Calculated properties

Q: What does RPBE at r2SCAN's lattice give for the complex formed by titanium at the silicon position and a hydrogen interstitial defect (Ti<sub>Si</sub>–H<sub>i</sub>) in 4H-SiC (4H polytype, charge -1, Cs symmetry)?
A: The bond length H-Ti (at the defect) is 1.759 Å.

Q: What does PBEsol at r2SCAN's lattice give for the complex formed by titanium at the aluminum position and a hydrogen interstitial defect (Ti<sub>Al</sub>–H<sub>i</sub>) in Al1 N1 (charge 0, Cs symmetry)?
A: The bond length H-Ti (at the defect) is 1.732 Å.